## BaTeSe2 (P4mm)
PBEsol results
computed band gap E_g: 0.00 eV

## RaCd2As2 (radium cadmium arsenide) (P-3m1)
HISS results
computed band gap E_g: 0.94 eV

## AgTl4AlSe8 (P-42m)
CAM-B3LYP results
computed band gap E_g: 3.09 eV

## AgCuCdSiSe4 (I-4), +1.2% uniaxial strain along [110]
r²SCAN results
computed band gap E_g: 0.61 eV

## CaCu4P2 (calcium copper phosphide) (R-3m)
HSE06 results
computed band gap E_g: 0.00 eV

## Sr2FeH6 (strontium iron hydride) (Fm-3m)
GW (G0W0 from PBE) results
computed band gap E_g: 2.42 eV

## La2YScO6 (lanthanum yttrium scandium oxide) (P1)
DD-RSH-CAM results
computed band gap E_g: 7.03 eV

## Mn6Bi3SeS2 (C2/m)
optB88-vdW results
computed band gap E_g: 0.00 eV

## Ba6ZrO8 (barium zirconium oxide) (Fm-3m)
HSEsol results
computed band gap E_g: 3.96 eV

## ordered Ga0.2In0.8P0.4As0.6 (Imm2), +2% biaxial strain in the (001) plane
HSE06 results
computed band gap E_g: 0.67 eV

## RbCdIrH6 (rubidium cadmium iridium hydride) (F-43m)
DSH results
computed band gap E_g: 4.79 eV

## ZrGe3Si2N8 (R-3m)
HSE06 results
computed band gap E_g: 2.53 eV